Calculated properties

- added fluorine atom in amorphous WN, in one cell, at the most stable site, with nearby atoms W 2.22, W 2.25, W 2.26, N 2.48 Å away: DFT (r2SCAN) (remark: a most stable site has a host atom moved to another place, and a lower one may have been missed; a learned potential made the glass) vibrational frequency of F in the fixed host (lowest of three modes) 265 cm⁻¹, vibrational frequency of F in the fixed host (middle of three modes) 314 cm⁻¹, vibrational frequency of F in the fixed host (highest of three modes) 320 cm⁻¹
- a single Hf adatom at a B step (with a triangular microfacet) of Al(111): transition-state theory on RPBE with r2SCAN+rVV10's prefactor (remark: the same calculation in r2SCAN+rVV10 missed its lab check on barriers; the adatom is metastable, as it's lower once it enters or rearranges the surface; the prefactor is assumed, and may be tenfold off) rate per path of hopping along the step's foot (25 °C) 1.5e+09 s⁻¹, rate per path of hopping along the step's foot (100 °C) 6.3e+09 s⁻¹, rate per path of hopping along the step's foot (250 °C) 3.2e+10 s⁻¹, rate per path of hopping along the step's foot (400 °C) 7.9e+10 s⁻¹
- zinc-blende GaAs in F-43m, O on As's site next to interstitial H, net spin 1 μB at charge +1 and 0 μB at charge 0, in a metastable form at charge 0: hybrid DFT (HSE06) (remark: one charge is never the lowest (negative U); it has rearranged away from the named sites; one vibration describes it poorly; such values missed their lab check) effective phonon energy (charge +1, along the +1/0 configuration coordinate) 13 meV, Huang Rhys factor (charge 0, from the geometry of charge +1) 44, effective phonon energy (charge 0, along the +1/0 configuration coordinate) 14 meV, emission width at 0 K (electron capture at charge +1) 0.10 eV
- short-circuited Co(0001)/wurtzite Al0.67Sc0.33N(0001)/Co(0001) capacitor, film thickness 8 cation layers, ordered zigzag chains of the minor cation, hcp Co constrained to the film's in-plane lattice, abrupt junctions, one domain: r2SCAN+rVV10 (remark: not checked against measurements; an electrode reconstructed) out-of-plane polarization in the film's middle as a share of the bulk's 101 %
- SiF2(CH3)2(ads) → SiF(CH3)2(ads) + F(ads) on the Pt(111) surface: RPBE//rev-vdW-DF2 energy of the transition state relative to the gas-phase reactant 1.86 eV
- a-In–Ga–Zn–O with cation ratio In:Ga:Zn = 2:3:1, Ga atom (bonded to 5 O; to 4 O without the defect; 2.52 Å from the defect) at interstitial H (charge +1; as a hydroxyl; nearest metals Ga at 2.5 Å, In at 2.6 Å, In at 2.8 Å, In at 2.8 Å and In at 3.1 Å): DFT (r2SCAN) (remark: not checked against measurements; a learned potential made the glass; without the cell's charged background, about 0.2 eV higher per unit of positive charge; with the core hole its sign may differ) initial-state Ga 1s binding-energy shift (relative to its element's mean in the defect-free film) 0.09 eV, initial-state Ga 1s binding-energy shift (relative to the same atom without the defect) 0.23 eV
- bare wurtzite ZnO(10-10), ordered monolayer of the phosphonic acid C11H23O3P (R-PO(OH)2 → RPO3H* + H*, R = undec-10-enyl, H* on a surface anion): r2SCAN+rVV10 on rev-vdW-DF2 geometries (remark: not checked against measurements; a small difference, which magnifies errors; at one density or more, protons moved, so the layer isn't quite the equation's product) reaction energy per added molecule (on going from 2.39 to 2.98 per nm², negative if favourable) -4.2 eV
- α-cristobalite SiO2(101) at a single-silanol coverage of 4.9 groups/nm², etch step (*O)3SiF + HCl(g) + NH3(g) → (*O)2SiClF + *OH + NH3(g) (HCl breaking the Si-O back bond, with NH3 as the proton's relay), 1.63 nm² supercell: rev-vdW-DF2//r2SCAN+rVV10 (remark: r2SCAN+rVV10 missed its lab check on barriers; a higher saddle may lie on the way; the product is barely a minimum; the saddle covers only a later part of the step; the saddle covers only part of the step) reverse barrier (from the adsorbed products) 0.00 eV
- I transfer from adsorbed SiI2OH to the Mo/Si-terminated tetragonal MoSi2(110) surface to give SiIOH* and I*: harmonic transition-state theory on rev-vdW-DF2 (remark: this method missed its lab check on barriers) log10 of the forward rate constant in s⁻¹ (200 °C) 11.4, log10 of the forward rate constant in s⁻¹ (300 °C) 11.6, log10 of the forward rate constant in s⁻¹ (400 °C) 11.7, log10 of the backward rate constant in s⁻¹ (300 °C, per site at unit coverages) 12.4
- the reaction BH3* → BH2* + H* on Ir(111) precovered with 1.9 acac per nm², 1.61 nm² cell, acac: acetylacetonate: rev-vdW-DF2 (remark: this method missed its lab check on clean surfaces' barriers; the saddle is mainly another motion than the bond's breaking; the clean surface's cell may differ in width; the clean surface's value is doubtful; further bonds break past the saddle) energy of the transition state less that on the clean surface, both relative to the gas 0.15 eV
- o-HfO2 in Pca21, Y replacing Hf, charge +1, spin 1, about C1 symmetry, nucleus: Hf with 7 O at 2.05 to 2.21 Å, 4.2 Å from the atom with the most spin: DD-PBE0 on HSE06 geometries (remark: a lower, rearranged state exists; the defect's images may have set the spin's place; the electron may be partly the host's own) net spin on the atom (in its Voronoi cell) -0.018 electrons
- AlH2Cl(ads) → AlHCl(ads) + H(ads) on RuAl(110) with mixed Al/Ru termination: harmonic transition-state theory on RPBE//rev-vdW-DF2 log10 of the forward rate constant in s⁻¹ (200 °C) 12.3, log10 of the forward rate constant in s⁻¹ (300 °C) 12.4, log10 of the forward rate constant in s⁻¹ (400 °C) 12.5, log10 of the reaction probability per collision from the gas (300 °C) 0.0
- N(CH3)2* → CH3NCH2* + H* on the Al-terminated NiAl(100) surface: RPBE//rev-vdW-DF2 (remark: the barrier may be too low, as DFT didn't follow the whole path) activation barrier from the adsorbed reactant 0.82 eV
- GaAl3P4 in P-43m, Co at an interstitial site, alloy with an ordered atomic arrangement: DFT (r2SCAN) distance from the Co atom to its nearest neighbour, Al (charge +1) 2.47 Å, distance from the Co atom to its nearest neighbour, P (charge 0) 2.37 Å
- c-BAs, K at an interstitial site: r2SCAN with HSE06 band edges (remark: the carriers may be the host's own; a lower state may be missing; a further charge may be stable) only stable charge 1 e
- In on Hf's site near the interface of amorphous HfO2 on amorphous InGaZn4O7, 0.6 Å into the amorphous HfO2 from interface 2, at a site bonded to 7 O: DFT (r2SCAN) (remark: one site in one model; involves a charge at which the stack's own anions bond to each other; not converged with the cell's size; the same calculation in HSE06 missed its lab check) transition level above valence band of amorphous InGaZn4O7 (+1/-1) 0.55 eV